First-principles data

Ca2RhZn3 [R-3m], neutral Rh-on-Ca antisite, 24-atom cell | r²SCAN | D(E) averaged from about 0.4 eV below to about 0.4 eV above E_F: 0.482 states/eV per atom
Ru4Zn2GaGe [P4/mmm] | vdW-DF-C09 | D(E) averaged from about 0.4 eV below to about 0.4 eV above E_F: 1.001 states/eV per atom
SrMg11Ni [C2/m, no. 12], Mg_Ni[0] center, 52-atom cell | LDA | D(E) averaged from about 0.4 eV below to about 0.4 eV above E_F: 0.535 states/eV per atom
Ti2FePt [P4/mmm, no. 123] | SCAN+rVV10 | D(E) averaged from about 0.4 eV below to about 0.4 eV above E_F: 0.788 states/eV per atom
RuIn2 [P4/mmm], neutral Ru-on-In antisite, 24-atom cell | MS-PBEl | D(E) averaged from about 0.4 eV below to about 0.4 eV above E_F: 0.605 states/eV per atom
molybdenum mononitride (MoN) [P63/mmc, no. 194], Ga_Mo center (site 1 of 2), 1 in 16 | vdW-DF3-opt1 | D(E) averaged from about 0.4 eV below to about 0.4 eV above E_F: 0.401 states/eV per atom
WMoSi4C6 [P3m1, no. 156] | GGA-PBEsol | D(E) averaged from about 0.4 eV below to about 0.4 eV above E_F: 0.320 states/eV per atom
Ba2Pt5Si [I4mm, no. 107] | optB88-vdW | D(E) averaged from about 0.4 eV below to about 0.4 eV above E_F: 0.363 states/eV per atom
Nb5Se4 [I4/m] | HISS | D(E) averaged from about 0.4 eV below to about 0.4 eV above E_F: 0.370 states/eV per atom
ZrTa2 [P63/mmc, no. 194] | GGA-PBEsol | D(E) averaged from about 0.4 eV below to about 0.4 eV above E_F: 1.319 states/eV per atom
Mn2PdAu3 [Cmmm, no. 65], Au_Pd[0] center, 36-atom cell | GGA-PBEsol | D(E) averaged from about 0.4 eV below to about 0.4 eV above E_F: 0.527 states/eV per atom | cell spin magnetic moment: 0.000 Bohr magnetons | maximum spin magnetic moment on a single atom: 3.968 Bohr magnetons
Co3Al [I4/mmm, no. 139] | HSE06 | D(E) averaged from about 0.4 eV below to about 0.4 eV above E_F: 0.358 states/eV per atom | electron spin polarization in an energy window around E_F: -33.18 % | maximum spin magnetic moment on a single atom: 2.248 Bohr magnetons